When the (11-20) surface of SrMgZn2Ge2 in P-3m1 (4.3 Å film) is calculated with LDA, the average DOS within approximately ±0.2 eV of the Fermi level is 0.225 states/eV per atom.

We ran optPBE-vdW on a Lu_Sc center in ZnSc2La in P4/mmm, tetragonal (1 out of 16) (remark: doubtful: it includes the strain energy of another functional's geometry) and found that its energy of substitution is 0.03 eV.

We ran MS1 on Al2Au2U in Cmme, orthorhombic (remark: not the ground state) and found that its average DOS within approximately ±0.4 eV of the Fermi level is 0.959 states/eV per atom, its spin polarization ratio near the Fermi energy is 47.66 % and its largest on-site spin moment is 2.442 μB.

When a Si_Al center in AlCuPt2 in P4/mmm, tetragonal (12.5% Si-doped) is calculated with BEEF-vdW (remark: doubtful: the k-mesh, or the interpolation on it, may be too coarse), the average DOS within approximately ±0.4 eV of the Fermi level is 0.216 states/eV per atom.

When an As_Pd center in AlPd in P213, cubic (1 out of 16) is calculated with r2SCAN, the average DOS within approximately ±0.4 eV of the Fermi level is 0.214 states/eV per atom.

We ran PBEsol on ScYAsTe in R3m, rhombohedral (remark: without LO-TO splitting) and found that its highest phonon wavenumber at q = 0 (without LO–TO splitting) is 247 1/cm.

We ran HSEsol on Ti2HfMg3N6 in C2/m, monoclinic (remark: doubtful) and found that its electron effective mass m* is 0.41 m_e.

We ran r2SCAN on a neutral Ir vacancy in SrIrCuO5 in C2/c (32-atom cell, from the pure elements) (remark: doubtful: the cell, or its vacuum, may be too small for this result) and found that its E_f is 5.96 eV.

When ordered Ba0.125Ca0.875Pb2 in Pm, monoclinic is calculated with PET-MAD-S 1.6 (machine-learned potential) (remark: doubtful: the cell and its end members may not have kept one structure), the energy relative to the composition-weighted average of BaPb2 and CaPb2 in their Pnma forms is 9.393 meV/atom.

When ScZr2Zn3 in P4/mmm is calculated with HSE12s, the average volume per atom is 18.7 Å³ per atom.

When a CuAuSrGe2(100) slab in I-4m2, tetragonal (10.9 Å slab) is calculated with r2SCAN+SOC (remark: doubtful), the average DOS within approximately ±0.2 eV of the Fermi level is 0.454 states/eV per atom.

We ran PBEsol on ScIn3Si4O14 in R-3m and found that its electron effective mass m* is 0.33 m_e.